DFT results

CoCl2(10-14) plus one CoCl2 unit, reaction Co* + 2 Cl* + 2 H(Me2amd)(g) → Co(Me2amd)2(g) + 2 HCl(g) (Me2amd = N,N'-dimethylacetamidinate) at the added Co atom (originally bonded to 4 Cl), 1.49 nm² cell | RPBE//r2SCAN+rVV10 (remark: r2SCAN+rVV10 missed its lab check on which materials etch; another spin state is close in energy; its electronic state is in doubt) | overall reaction energy per atom removed: 1.02 eV
alpha-AlF3(11-20), reaction Al* + 3 F* + HCl(g) → Al vacancy + AlF2Cl(g) + HF(g) at a top Al atom (originally bonded to 5 F), 1.39 nm² cell | rev-vdW-DF2//r2SCAN+rVV10 (remark: r2SCAN+rVV10 missed its lab check on which materials etch) | overall reaction energy per atom removed: 3.76 eV
ScF3 bulk phase in Pm-3m, etch reaction ScF3(s) + 3 HBr(g) → ScBr3(g) + 3 HF(g) | rev-vdW-DF2//r2SCAN+rVV10 (remark: only r2SCAN+rVV10 has a lab check's verdict) | overall reaction energy per atom removed: 3.74 eV
HfF4 bulk phase in C2/c, etch reaction HfF4(s) + Htfac(g) → HfF3(tfac)(g) + HF(g) (tfac = trifluoroacetylacetonate) | rev-vdW-DF2//r2SCAN+rVV10 (remark: only r2SCAN+rVV10 has a lab check's verdict) | overall reaction energy per atom removed: 1.92 eV
glassy AlOF, reaction Al* + 3 F* + 2 Ga(NMe2)3(g) → Al vacancy + AlF(NMe2)2(g) + 2 GaF(NMe2)2(g) at a top Al atom (originally bonded to 4 F and 2 O), in a rebuilt form of the surface, 1.39 nm² cell | RPBE//r2SCAN+rVV10 (remark: r2SCAN+rVV10 missed its lab check on which materials etch; one site of one small amorphous model) | overall reaction energy per atom removed: 3.32 eV
fluorinated β-Ga2O3(010), with 11.6 F per nm², reaction Ga* + 3 F* + 2 CH3OH(g) → Ga vacancy + GaF(OCH3)2(g) + 2 HF(g) at a top Ga atom (originally bonded to 3 F and 2 O), 1.37 nm² cell | rev-vdW-DF2//r2SCAN+rVV10 (remark: r2SCAN+rVV10 missed its lab check on which materials etch; the surface is metastable, as it has a lower form) | overall reaction energy per atom removed: 4.40 eV
chlorinated monoclinic HfO2(-111), with 9.2 Cl per nm², reaction Hf* + 4 Cl* + C2H6(g) → Hf vacancy + HfCl3(C2H5)(g) + HCl(g) at a top Hf atom (originally bonded to 4 O and 3 Cl), 1.31 nm² cell | HSE06-D3(BJ)//r2SCAN+rVV10 (remark: r2SCAN+rVV10 missed its lab check on which materials etch; includes the strain of a crowded layer; may include a rearrangement of the surface) | overall reaction energy per atom removed: 3.96 eV
β-ZrF4(100) surface, reaction Zr* + 4 F* + 2 HI(g) → Zr vacancy + ZrF2I2(g) + 2 HF(g) at a top Zr atom (originally bonded to 6 F), 1.54 nm² cell | rev-vdW-DF2//r2SCAN+rVV10 (remark: r2SCAN+rVV10 missed its lab check on which materials etch) | overall reaction energy per atom removed: 3.28 eV